HISS run on TiSc4O4 (I4/m) finished: calculated band gap = 0.0 eV
HSE06 hybrid DFT run on In2CaS4 (Cccm) finished: calculated band gap = 3.2 eV [measured: In2CaS4 (Fd-3m): band gap 1.98 eV]
r2SCAN meta-GGA run on V6Mo3Al2Zn (Immm) (remark: without LO-TO splitting) finished: highest zone-center phonon = 373 cm-1
r2SCAN meta-GGA run on In3CuLa4 (Pmm2) finished: lowest optical phonon at the zone centre (negative if imaginary) = 26.36 cm⁻¹
r2SCAN meta-GGA run on PbCaC4N4S4 (C2) finished: lowest optical phonon at the zone centre (negative if imaginary) = 42.92 cm⁻¹
HSE06 hybrid DFT run on AlIn7As8 (F-43m) finished: calculated smallest direct gap = 0.695 eV
GGA-PBEsol run on Bi3AlIn2 (Cm) finished: volume = 28 Å³/atom
GGA-PBEsol run on Zr5NbC6 (P-3m1) finished: bulk modulus = 250 GPa